* Ba2CaAg2S4 (space group C2/m), (010) surface, 6.1 Å film: DFT (PBEsol) surface energy σ 0.96 J/m²
* tetragonal MgInAlTe4 (space group #82), Ga-for-In substitution, 1 in 5: r2SCAN meta-GGA a 6.231 angstrom, unit cell dimension c 12.25 angstrom, ⟨d_NN⟩ (dopant site, 4-fold coordination) 2.654 angstrom, volumetric strain based on volume per atom -0.947 %
* orthorhombic GaF3 (space group #63), neutral F vacancy (site 4 of 4), 24-atom cell, Ga-rich: DFT (PBEsol) E_form 1.88 eV
* trigonal TaSn2S3Se3 (space group #156), neutral Se-on-Sn antisite defect (site 2 of 2), 36-atom cell, from the pure elements: PET-OMat-S (machine-learned potential) (remark: doubtful: it includes the strain energy of another functional's geometry) E_form 1.58 eV
* rhombohedral Sc4PdZnAl2 (space group #166), neutral Al vacancy, 32-atom cell: HSEsol density of states N(E) averaged over approximately E_F ± 0.4 eV 0.466 states/eV per atom
* trigonal ordered Zr0.75Ti0.25Se0.25Te1.75 (space group #156), neutral Ti-on-Te antisite defect (site 6 of 7), 36-atom cell: r²SCAN+D3(BJ) density of states N(E) averaged over approximately E_F ± 0.4 eV 0.574 states/eV per atom
* Ca4BiTe2Br (space group I4/mmm), As substituting for Bi, 1 in 5: r2SCAN meta-GGA calculated widest band gap in the vicinity of the Fermi level 1.464 eV, calculated electronic gap between occupied and empty levels 1.464 eV
* trigonal Ni2AuInSb (space group #156), neutral Sb vacancy, 45-atom cell: OFR2 density of states N(E) averaged over approximately E_F ± 0.4 eV 0.508 states/eV per atom